Computed values

With LAK, we obtain for a two-dimensional (2D) nanosheet of BiSb3Se4Te2 (remark: doubtful) a CBM depth below vacuum of 4.81 eV.

Calculations on the (010) surface of SnS [Pnma] (10.0 Å film) with DFT (PBEsol) yield a CBM depth below vacuum of 4.22 eV. In experiments on SnS (Pnma), the electron affinity is 3.65 eV (single crystal, 300 K, XPS and IPES).

Calculations on a (001) slab of orthorhombic silver(I) selenide (Ag2Se) [P212121, No. 19] (3.8-Å-thick slab) with DFT (PBEsol) yield a CBM depth below vacuum of 3.97 eV.

With HSE06@PBE, we obtain for a (110) slab of triclinic GeCSi4 [P-1, No. 2] (13.8-Å-thick slab) (remark: doubtful: the step to a band edge, which was taken from another method's bands, may not hold here) a CBM depth below vacuum of 4.53 eV.

With DFT (PBE), we obtain for a (11-20) slab of rhombohedral Sn2SeTe [R-3m, No. 166] (8.8-Å-thick slab) a CBM depth below vacuum of 3.90 eV.

Calculations on the (0001) surface of β-Sn3N4 [P63/m] (8.6 Å film) with BLYP yield a CBM depth below vacuum of 5.49 eV.

With PBE+D3(BJ), we obtain for a two-dimensional (2D) nanosheet of monoclinic Sn3SSe5 [Cm, No. 8] (1 monolayer) (remark: doubtful) a CBM depth below vacuum of 5.15 eV.

With DFT (PBE), we obtain for the (11-20) surface of CuPt-ordered InAlP2 [R3m] (6.1 Å film) a CBM depth below vacuum of 4.79 eV.

With DFT (PBE), we obtain for a two-dimensional (2D) nanosheet of In2AlGaSe4 (remark: doubtful) a CBM depth below vacuum of 4.30 eV.

Calculations on a (11-20) slab of rhombohedral dirubidium oxide (Rb2O) [R-3m, No. 166] (10.7-Å-thick slab) with DFT (PBE) yield a CBM depth below vacuum of 1.88 eV.

Calculations on the (010) surface of ScAlN2 [Pna21] (3.4 Å film) with HSE06 hybrid DFT yield a CBM depth below vacuum of 1.93 eV.

Calculations on the (11-20) surface of Ga2NAs [R3m] (7.2 Å film) with DFT (PBEsol) yield a CBM depth below vacuum of 3.95 eV.

Calculations on a (001) slab of t-lanthanum niobate (5.7-Å-thick slab) with PBE0@PBE yield a CBM depth below vacuum of 1.35 eV.

With BLYP, we obtain for the (11-20) surface of Li2BiNbO6 [R-3] (10.5 Å film) a CBM depth below vacuum of 6.14 eV.

Calculations on a (100) slab of monoclinic InGa2Al3Sb6 [C2, No. 5] (13.3-Å-thick slab) with DFT (PBE) yield a CBM depth below vacuum of 3.97 eV.

With PBEsol+D3, we obtain for a (100) slab of tetragonal KH2N [P42/ncm, No. 138] (7.4-Å-thick slab) a CBM depth below vacuum of 0.82 eV.

Calculations on a two-dimensional (2D) nanosheet of monoclinic CuGaBr4 [P2/m, No. 10] (3-layer stack) with r2SCAN meta-GGA yield a CBM depth below vacuum of 4.91 eV.

Calculations on a two-dimensional (2D) nanosheet of orthorhombic PbSn3O4 [Amm2, No. 38] (2-layer stack) with PBE+D3(BJ) (remark: doubtful) yield a CBM depth below vacuum of 3.87 eV.

Calculations on a (110) slab of chalcopyrite copper indium diselenide [I-42d, No. 122] (4.1-Å-thick slab) with DFT (PBE) yield a CBM depth below vacuum of 3.66 eV. Measurements on CuInSe2 (chalcopyrite, I-42d) find an electron affinity of 4.6 eV (300 K).

With DFT-LDA, we obtain for a (010) slab of monoclinic Zn2HfSnO6 [P21/c, No. 14] (8.0-Å-thick slab) a CBM depth below vacuum of 4.58 eV.

With DFT-LDA, we obtain for a (010) slab of monoclinic HZO (HfZrO4) [Pc, No. 7] (15.1-Å-thick slab) a CBM depth below vacuum of 3.82 eV.

With DFT-LDA, we obtain for a (11-20) slab of trigonal LiCaGaAs2 [P3m1, No. 156] (8.3-Å-thick slab) a CBM depth below vacuum of 3.75 eV.

With DFT-LDA, we obtain for the (11-20) surface of SiGe [R-3m] (7.9 Å film, hydrogen-capped) a CBM depth below vacuum of 3.59 eV.

Calculations on a two-dimensional (2D) nanosheet of monoclinic BiSb3Se2Te4 [Pm, No. 6] (1 monolayer) with rev-vdW-DF2 (remark: doubtful) yield a CBM depth below vacuum of 3.32 eV.